compound	symmetry	system	functional	result
Zr3Ge (110)	P4_2/n	outermost layer 2 Zr, subsurface ZrGe	r2SCAN	shift of the outer Zr atoms toward the vacuum, relative to the slab midplane -0.27 angstrom
CaNi2As2	I4/mmm	(101) surface, ending in half a plane of Ca over Ni	r2SCAN	shift of the outer Ca atoms toward the vacuum, relative to the slab midplane -0.33 angstrom
SrNi2Sn2 (101)	P4/nmm	outermost layer a half-occupied layer of Sr, subsurface NiSn	r2SCAN	shift of the outer Sr atoms toward the vacuum, relative to the slab midplane -0.19 angstrom
K4Ru(NO2)6 (10-11)	R-3	outermost layer O, subsurface KO	r2SCAN	shift of the outer O atoms toward the vacuum, relative to the slab midplane -0.07 angstrom
Eu2Ge	Pnma	(100) surface, ending in Eu over Eu and 2 Ge	r2SCAN	shift of the outer Eu atoms toward the vacuum, relative to the slab midplane -0.29 angstrom
Ba2Ag(PO4)2 (20-1)	C2/m	outermost layer Ba, subsurface O	r2SCAN	shift of the outer Ba atoms toward the vacuum, relative to the slab midplane -0.30 angstrom
CaAgSb (210)	Pnma	outermost layer Sb, subsurface Ca	r2SCAN	shift of the outer Sb atoms toward the vacuum, relative to the slab midplane 0.13 angstrom
C7H9BrCuN (100)	C2/c	outermost layer 2 H, subsurface 2 H and 2 C	r2SCAN+rVV10	shift of the outer H atoms toward the vacuum, relative to the slab midplane 0.03 angstrom
Ta14AuS2 (10-11)	R-3	outermost layer a half-occupied layer of Au, subsurface Ta	r2SCAN	shift of the outer Au atoms toward the vacuum, relative to the slab midplane -0.19 angstrom
Gd2CoGe2 (100)	C2/m	outermost layer a half-occupied layer of Gd2Ge2, subsurface Ge	r2SCAN	shift of the outer Gd atoms toward the vacuum, relative to the slab midplane -0.12 angstrom; shift of the outer Ge atoms toward the vacuum, relative to the slab midplane -0.20 angstrom
Rh2CuGa (111)	Fm-3m	outermost layer a half-occupied layer of Ga, subsurface Rh	r2SCAN	shift of the outer Ga atoms toward the vacuum, relative to the slab midplane -0.24 angstrom
LaOs2B2 (001)	Fddd	outermost layer Os, subsurface LaB2	r2SCAN	shift of the outer Os atoms toward the vacuum, relative to the slab midplane -0.26 angstrom
MnGe2F6 (10-1)	P2_1/c	outermost layer F, subsurface F and F	r2SCAN+U	shift of the outer F atoms toward the vacuum, relative to the slab midplane -0.45 angstrom
Ca2SnO2S2 (001)	C2/m	outermost layer S, subsurface Ca	r2SCAN	shift of the outer S atoms toward the vacuum, relative to the slab midplane 0.01 angstrom
TaIr2Ge2 (031)	Pnnm	outermost layer Ir2Ge, subsurface Ta	r2SCAN	shift of the outer Ge atoms toward the vacuum, relative to the slab midplane 0.10 angstrom
Y3GaO6 (110)	Cmc2_1	outermost layer O, subsurface Y	r2SCAN	shift of the outer O atoms toward the vacuum, relative to the slab midplane -0.20 angstrom
Ag	Fm-3m	(100) surface, ending in Ag over Ag	r2SCAN	shift of the outer Ag atoms toward the vacuum, relative to the slab midplane -0.04 angstrom
LaCuS2 (11-1)	P2_1/c	outermost layer S, subsurface Cu	r2SCAN	shift of the outer S atoms toward the vacuum, relative to the slab midplane -0.13 angstrom
AgBiF4	P4/mmm	(101) surface, ending in F over F and AgBi	r2SCAN	shift of the outer F atoms toward the vacuum, relative to the slab midplane -0.23 angstrom
MgAu2	Cmcm	(131) surface, ending in MgAu2 over MgAu2	r2SCAN	shift of the outer Mg atoms toward the vacuum, relative to the slab midplane 0.06 angstrom; shift of the outer Au atoms toward the vacuum, relative to the slab midplane 0.04 angstrom
Hf2VFe3	R-3m	(10-11) surface, ending in half a plane of Fe over Hf	r2SCAN	shift of the outer Fe atoms toward the vacuum, relative to the slab midplane -0.20 angstrom
BaCuTeF (101)	P4/nmm	outermost layer Te, subsurface CuF	r2SCAN	shift of the outer Te atoms toward the vacuum, relative to the slab midplane 0.05 angstrom
LiInW2O8 (010)	C2/c	outermost layer 4 O, subsurface In	r2SCAN	shift of the outer O atoms toward the vacuum, relative to the slab midplane 0.03 angstrom
LuTa3O9 (001)	P2_1/m	outermost layer 2 O, subsurface Lu	r2SCAN	shift of the outer O atoms toward the vacuum, relative to the slab midplane 0.01 angstrom